{"formula": "BN", "sg": "Fmm2", "xc": "optB88-vdW", "formation energy per atom [eV atom⁻¹]": -1.6, "experiment": "BN (phase not stated): formation enthalpy -60.1 kcal/mol (298 K, mean of calorimetric and equilibrium measurements)"}
{"formula": "NiW2", "sg": "Fm-3m", "xc": "AM05", "formation energy per atom [eV atom⁻¹]": 0.9}